Task: estimate the GGA-PBEsol result for the band of the Si-O stretch of OH bonded to Si (mixed with the antisymmetric Si-O stretch of O bonded to two Si; the lower in wavenumber of 2 such; 2 modes per cell) at the reacting site after the step O-H* + O-SiMe2(NMe2)* → (O)2SiMe2* + HNMe2 (earlier: SiMe2(NMe2)2 binds at O-H and loses NMe2 as HNMe2) on amorphous SiO2 with 4.1 OH per nm² (1.5 nm² cell) (remark: not checked against measurements; one small patch, and a learned potential made the glass; the product may have lower forms; rough, from few k-points).
Answer: in-plane infrared intensity I_x + I_y per cell 300 km/mol